Calculated properties

* Bi8I3Pt5 (C2/m, no. 12): r²SCAN+rVV10 formation energy -0.30 eV/atom
* Ag5Mg4Sc (P4/mmm, no. 123): DFT (r2SCAN) formation energy -0.22 eV/atom
* CaB4Se7 (Pmn21): DFT (r2SCAN) formation energy -0.48 eV/atom
* Au5Pd2V (Pbam, no. 55): DFT (r2SCAN) formation energy -0.15 eV/atom
* Se2SnSr (Pmn21, no. 31): r²SCAN+rVV10 formation energy -1.39 eV/atom
* BaCeTi2O5 (P4/mmm): r²SCAN+U formation energy -3.23 eV/atom
* GeIrO4 (Cmmm, no. 65): DFT (r2SCAN) formation energy -1.28 eV/atom
* In8Se (I4/mmm, no. 139): DFT (r2SCAN) formation energy -0.05 eV/atom
* Au4GaGe (P4/mmm, no. 123): DFT (r2SCAN) formation energy 0.01 eV/atom
* SbSnTi6 (Amm2, no. 38): DFT (r2SCAN) formation energy -0.38 eV/atom
* Ti3Rh3Ge2Si (P-62m): DFT (r2SCAN) formation energy -0.89 eV/atom
* Sc3PtAg2 (Cmmm): DFT (r2SCAN) formation energy -0.64 eV/atom
* V2CoIr (P4/mmm): DFT (r2SCAN) formation energy -0.31 eV/atom
* BaCa2MgIn4 (R-3m): DFT (r2SCAN) formation energy -0.45 eV/atom
* CuO4Y2 (I4/mmm, no. 139): r²SCAN+U formation energy -3.02 eV/atom
* Na2SrCoO4 (I-4): r²SCAN+U formation energy -1.80 eV/atom